r²SCAN run on Ba3ZnIn(001) surface (space group Pmc2_1) finished: surface energy per unit area = 0.34 J m⁻²
r²SCAN run on Cd3ZnO4(120) surface (space group Pmn2_1) finished: surface energy per unit area = 0.98 J m⁻²
r²SCAN run on θ-Ni2Si(0001) surface, without spin polarization finished: surface energy per unit area = 2.01 J m⁻²
r²SCAN run on Mg3Ir2P2(112) surface (space group Cmcm) finished: surface energy per unit area = 1.20 J m⁻²
r²SCAN run on In2Te2S(010) surface (space group Cc) finished: surface energy per unit area = 0.30 J m⁻²
r²SCAN run on In2SnTe (space group I-42d), (111) surface finished: surface energy per unit area = 0.46 J m⁻²
r²SCAN+rVV10 run on RbTbZnTe3(130) surface (space group Cmcm) finished: surface energy per unit area = 0.38 J m⁻²
r²SCAN run on HfGe (space group Cmcm), (111) surface finished: surface energy per unit area = 1.11 J m⁻²